DFT results

Compound	Symmetry	System	Functional	Remark	Result
Ru5Co	R32	-	r²SCAN	-	N(E) within ~0.2 eV of EF 0.959 states/eV per atom
Y₂NiAl₄Si₂	No. 139	(001) slab, 9.5 Å thick layer	HSE	-	vacuum work function 2.6 eV
Cu₂ZnAlSe₄	No. 121	Pb atom occupying an Al lattice site, substituted fraction x = 1/4	HISS	-	N(E) within ~0.4 eV of EF 0.355 states/eV per atom
Li₆La₂Ag₇Au	No. 6	-	PET-MAD-S 1.6 (machine-learned potential)	-	E_f -0.3 eV per atom
MnFeGe	No. 59	(010) slab, 3.8 Å thick layer	GGA-PBEsol	-	maximum local spin moment 3.111 μ_B
MgZn₂O₃	No. 156	Li atom occupying a Zn lattice site (site 4 of 4), substituted fraction x = 1/16	r²SCAN+rVV10	-	substitutional energy 0.9 eV
CsMo₃S₃	No. 176	-	HSE	doubtful: the run may have ended in a false, metastable or unconverged electronic or spin state	computed lowest direct bandgap 0.252 eV
Sr₂Cu₃O₅	No. 65	In atom occupying a Sr lattice site, substituted fraction x = 1/8	r²SCAN	-	lattice parameter a 3.919 Å; length of lattice vector b 19.27 Å; c-axis lattice parameter 3.433 Å; average distance from the impurity site to the 8 nearest atoms 2.440 Å; relative change in mean atomic volume -1.465 %
In2Al3P5	R3m	-	GGA-PBEsol	-	frequency of the lowest Γ-point optical mode (negative values denote imaginary frequencies) 44.64 1/cm; ε∞ (isotropic average) 9.264; directionally averaged long-wavelength refractive index 3.044
BaAu3Bi3	P63/m	neutral Ba-on-Bi antisite, 28-atom cell	r²SCAN+D3(BJ)-ATM	-	N(E) within ~0.4 eV of EF 0.365 states/eV per atom
HfNiZn₁₁	No. 2	neutral Zn vacancy (next to 1 Hf, 1 Ni and 12 Zn), calculated in a cell of 26 atoms	GGA-PBEsol	-	N(E) within ~0.4 eV of EF 0.359 states/eV per atom
GaS	R-3m	Zn substituting for S, 1 in 14	r²SCAN+rVV10	-	substitutional energy 4.5 eV
NpSi	No. 63	(001) slab, 17.0 Å thick layer	PBEsol+SOC	-	N(E) within ~0.2 eV of EF 2.231 states/eV per atom
NaAlSe₂	No. 15	-	PBEsol+D3(BJ)	-	computed energy gap 2.5 eV
Y₆MnSn₂	No. 189	-	MACE-MPA-0 (machine-learned potential)	without LO-TO splitting	top zone-centre optical mode 157 1/cm
Hf₂TiSnS₈	No. 12	atomically thin sheet, 2L	rVV10	-	electron band mass 0.39 m_e